{"compound": "Y3Co", "space_group": "Pnma", "method": "MACE-MPA-0 (machine-learned potential)", "ΔE_f [eV per atom]": -0.15}
{"compound": "LaPtPdIn", "system": "(10-10) surface slab, approx. thickness 8 Å, Lu instead of the outermost La", "method": "DFT (PBEsol)", "calculated energy band gap [eV]": 0.00}
{"compound": "Ti3NTe", "space_group": "Cmcm", "method": "r²SCAN+SOC", "density of states within about 0.4 eV of the Fermi energy [states/eV per atom]": 0.680}
{"compound": "ReAl12", "space_group": "Im-3", "system": "(001) surface, 11.2 Å film", "method": "DFT (PBEsol)", "surface energy per unit area [J/m2]": 1.39}
{"compound": "(010)-oriented Au3Sb2 surface", "space_group": "Pbam", "system": "4.2 Å thin film", "method": "MVS", "remark": "doubtful", "workfunction [eV]": 4.73}
{"compound": "FePt4Pd", "system": "(101) surface slab, approx. thickness 11 Å, Ni instead of the outermost Pt", "method": "DFT (PBEsol)", "net spin moment [μ_B/atom]": 0.77}
{"compound": "TiMo2Se6", "space_group": "P3m1", "system": "Te_Se (site 6 of 6), sublattice concentration 1/24", "method": "r²SCAN+rVV10", "unit-cell parameter a [Å]": 3.373, "lattice parameter c [Å]": 19.45, "average distance from the dopant site to its 3 nearest neighbors [Å]": 2.708, "relative variation of the volume per atom [%]": 1.157}
{"compound": "Y2PdSe", "space_group": "R-3m", "system": "Cl_Se, sublattice concentration 1/7", "method": "MS1", "density of states within about 0.4 eV of the Fermi energy [states/eV per atom]": 0.596}
{"compound": "(110)-oriented FeRhPdZn surface", "space_group": "F-43m", "system": "4.2 Å thin film", "method": "r2SCAN meta-GGA", "workfunction [eV]": 4.63}
{"compound": "LaIrSbO", "space_group": "P4/nmm", "method": "TM", "density of states within about 0.2 eV of the Fermi energy [states/eV per atom]": 0.336}
{"compound": "(101)-oriented K2OsO2Cl4 surface", "space_group": "I4/mmm", "system": "10.8 Å thin film", "method": "r2SCAN meta-GGA", "surface energy per unit area [J/m2]": 0.08}
{"compound": "ordered Hf1.5Ti2.5CN2", "space_group": "P1", "method": "HISS", "calculated energy band gap [eV]": 0.00}
{"compound": "MoPd12Sn3", "space_group": "P4/mmm", "method": "r²SCAN+rVV10", "density of states within about 0.4 eV of the Fermi energy [states/eV per atom]": 0.413, "spin polarization near E_F [%]": 27.87, "maximum site-projected spin moment [μB]": 1.105}
{"compound": "ordered Ni2AlSi2.5Ge0.5", "space_group": "P1", "method": "DFT-LDA", "density of states within about 0.4 eV of the Fermi energy [states/eV per atom]": 0.218}
{"compound": "TaSn4Se10", "space_group": "P-3m1", "system": "V_Sn× (site 2 of 2), simulation box of 45 atoms", "method": "rev-vdW-DF2", "remark": "doubtful: the cells may differ in a second way, such as a distortion that only some of them made, so their differences needn't come from the stated change", "density of states within about 0.4 eV of the Fermi energy [states/eV per atom]": 0.214}
{"compound": "(100)-oriented strontium cobalt tungstate surface", "space_group": "I4/m", "system": "5.5 Å thin film", "method": "DFT-LDA", "remark": "not the ground state", "VBM depth below vacuum [eV]": 4.35}
{"compound": "Zr3Co2Zn", "space_group": "P4/mmm", "system": "Co_Zr× (next to 8 Co and 6 Zr), vs. pure elements, 24 atoms/cell", "method": "r2SCAN meta-GGA", "remark": "doubtful: the cells may be in different spin or electronic states, so their differences needn't come from the stated change", "energy of formation [eV]": -1.39}
{"compound": "Mg2CdZn3S6", "space_group": "Cm", "method": "HSE06 hybrid DFT", "calculated maximum gap around the Fermi energy [eV]": 3.269, "calculated energy separation between the highest filled and lowest empty states [eV]": 3.269}
{"compound": "americium antimonide", "space_group": "R-3m", "method": "DFT (PBEsol)", "maximum site-projected spin moment [μB]": 6.215}
{"compound": "Co3Ni2ZnSi9", "space_group": "C2", "system": "mid pair", "method": "GFN1-xTB (tight binding)", "remark": "doubtful: it includes the strain energy of another functional's geometry", "energy of the pair relative to the two isolated defects [eV]": -0.057}
{"compound": "Ca2Pt4NiGe3", "space_group": "P-4m2", "method": "OFR2", "density of states within about 0.4 eV of the Fermi energy [states/eV per atom]": 0.639}
{"compound": "Ca2ScO3", "system": "(001) surface slab, ~10 Å thick ({110} of the parent cubic lattice), outermost Ca replaced by Mg", "method": "HLE17", "density of states within about 0.2 eV of the Fermi energy [states/eV per atom]": 0.295}
{"compound": "In4Sn3O12", "space_group": "P1", "system": "Ga_In (site 3 of 4), sublattice concentration 1/8", "method": "HSE06 hybrid DFT", "unit-cell parameter a [Å]": 6.107, "b [Å]": 6.195, "lattice parameter c [Å]": 6.263, "average distance from the dopant site to its 6 nearest neighbors [Å]": 2.044, "relative variation of the volume per atom [%]": -1.554}
{"compound": "KAgF6", "space_group": "R-3m", "system": "Cd_Ag, sublattice concentration 1/4", "method": "r2SCAN meta-GGA", "remark": "doubtful: two programs disagree under PBEsol", "relative variation of the volume per atom [%]": 1.214}